When the reaction O-[C3H9Si]* + ZnEt2 → O-ZnEt* + [C3H9Si]Et (ZnEt2 = diethylzinc) at a full inhibitor layer of (dimethylamino)trimethylsilane (bound by SiMe3(NMe2) + H* → SiC3H9* + C2H7N; 2.5 per nm²) on amorphous HfO<sub>2</sub> with 6.7 OH/nm² (1.19 nm² supercell, gas pressure 10 Pa) is calculated with transition-state theory on rev-vdW-DF2//r2SCAN+rVV10 (remark: not checked against measurements; one patch of a glass that a learned potential made; with estimated vibrations), the log10[k(250 °C)/s⁻¹] for the adsorbed precursor state reacting is -10.7.